monoclinic Ir4LaZn8 (space group C2/m, #12), Hg_Zn (next to 4 Ir and 6 Zn), substituted fraction x = 1/16 by PBEsol => substitutional energy 0.89 eV
HfGeO4 (space group I41/a), Ru substituting for Hf, 1 in 4 by r²SCAN+rVV10 => calculated largest E_g near the Fermi energy 0.768 eV, calculated E_gap (HOMO-LUMO) 0.714 eV
tetragonal MgNi4P2 (space group P42/mnm, #136) by r2SCAN => lattice constant a 6.963 angstrom, unit cell dimension c 3.472 angstrom
Chevrel-phase Mo3Te4, Cl_Te (3-fold site), substituted fraction x = 1/16 by LDA (remark: doubtful: it includes the strain energy of another functional's geometry) => substitutional energy -1.47 eV